Calculated properties

a-In-Sn-Ga-O (cation ratio In:Sn:Ga = 50:26:24) | r²SCAN (remark: a learned potential made the glass) | static relative permittivity 14.8
a-SiCN (atomic ratio Si:C:N = 57:7:36, ρ = 2.691 g/cm³) | r²SCAN (remark: a learned potential made the glass) | static relative permittivity 12.4
amorphous Hf56Al30Si14 oxide | r²SCAN (remark: a learned potential made the glass) | static relative permittivity 13.8
amorphous Sn54Ga22In15Zn9 oxide | r²SCAN (remark: a learned potential made the glass) | static relative permittivity 16.0
amorphous Ga25Ge25Se50 | r²SCAN (remark: a learned potential made the glass) | static relative permittivity 15.0
amorphous Sn68In21Zn11 oxide | r²SCAN (remark: a learned potential made the glass) | static relative permittivity 15.2
a-SnZnMgOx (Sn:Zn:Mg = 57:27:16) | r²SCAN (remark: a learned potential made the glass) | static relative permittivity 14.3
a-AlZrOx (Al:Zr = 63:37) | r²SCAN (remark: a learned potential made the glass) | static relative permittivity 14.0
amorphous indium magnesium oxide (Mg/(In+Mg) = 0.05) | r²SCAN (remark: a learned potential made the glass) | static relative permittivity 15.3
a-Zr-Hf-La-O-N (cation ratio Zr:Hf:La = 53:40:7, N/(N+O) = 0.5) | r²SCAN (remark: a learned potential made the glass) | static relative permittivity 30.6
a-Al-B-Si-O-N (cation ratio Al:B:Si = 39:32:29, N/(N+O) = 0.49) | r²SCAN (remark: a learned potential made the glass) | static relative permittivity 8.04
a-SiAlBOx (Si:Al:B = 55:33:12) | r²SCAN (remark: a learned potential made the glass) | static relative permittivity 5.09
amorphous Ge35Sb15Se50 | r²SCAN (remark: a learned potential made the glass) | static relative permittivity 23.7
a-HfLaSrNbOx (Hf:La:Sr:Nb = 50:24:20:6) | r²SCAN (remark: a learned potential made the glass) | static relative permittivity 19.0
amorphous In65Sn35 oxide | r²SCAN (remark: a learned potential made the glass) | static relative permittivity 15.1
amorphous Zr86Al8La6 oxide | r²SCAN (remark: a learned potential made the glass) | static relative permittivity 23.6
amorphous Ti82Nb18 oxide | r²SCAN (remark: a learned potential made the glass) | static relative permittivity 33.6
amorphous Zr41Al28La20Nb11 oxide | r²SCAN (remark: a learned potential made the glass) | static relative permittivity 19.6
amorphous Zr70Si30 oxide | r²SCAN (remark: a learned potential made the glass) | static relative permittivity 15.8
a-LaHfAlOx (La:Hf:Al = 59:29:12) | r²SCAN (remark: a learned potential made the glass) | static relative permittivity 21.1
a-InSiSnOx (In:Si:Sn = 63:26:11) | r²SCAN (remark: a learned potential made the glass) | static relative permittivity 12.1
amorphous Ge27Sb24Se49 | r²SCAN (remark: a learned potential made the glass) | static relative permittivity 24.3
a-Ge–S (45 at.% Ge and 55 at.% S) | r²SCAN (remark: a learned potential made the glass) | static relative permittivity 15.0
amorphous Hf68Y32 oxynitride with 10% N | r²SCAN (remark: a learned potential made the glass) | static relative permittivity 20.6
a-SnInGaZnOx (Sn:In:Ga:Zn = 37:30:20:13) | r²SCAN (remark: a learned potential made the glass) | static relative permittivity 14.9
amorphous Si69La25Zr6 oxide | r²SCAN (remark: a learned potential made the glass) | static relative permittivity 9.76
amorphous Ta72Zn13Ba8Hf7 oxide | r²SCAN (remark: a learned potential made the glass) | static relative permittivity 18.4
a-Si-Mg-Y-Al-O-N (cation ratio Si:Mg:Y:Al = 38:31:19:12, N/(N+O) = 0.18) | r²SCAN (remark: a learned potential made the glass) | static relative permittivity 9.57
a-Ge–As–Te–Se (14 at.% Ge, 14 at.% As, 14 at.% Te and 58 at.% Se) | r²SCAN (remark: a learned potential made the glass) | static relative permittivity 10.4
a-SiMgAlCaOx (Si:Mg:Al:Ca = 51:23:21:5) | r²SCAN (remark: a learned potential made the glass) | static relative permittivity 6.78
amorphous Si79Ba11Mg10 oxynitride with 54% N | r²SCAN (remark: a learned potential made the glass) | static relative permittivity 8.23
amorphous silicon sodium oxide (Na/(Si+Na) = 0.06) | r²SCAN (remark: a learned potential made the glass) | static relative permittivity 4.17